Calculated properties

Crystal; System; Theory; Remark; Result
Sn(NMe2)4 adsorbed on bare GaN(10-10); coverage 1.01 per nm², intact; RPBE-D3//r2SCAN+rVV10; not checked against measurements; E_ads (negative for stable adsorption) -4.13 eV
AlH3(N(CH3)3) adsorbed on Al/Rh-terminated RhAl(110) precovered with 11.9 F per nm²; in-plane cell area 1.01 nm²; rev-vdW-DF2; "this method missed its lab check on clean surfaces; the surface itself rearranges; the layer rearranges into a lower form than its reference; an adsorbed state may be short-lived; it may split as it lands; the layer has a lower arrangement that the search missed; may include a further rebuilding of the surface"; adsorption energy (negative values indicate binding) -4.22 eV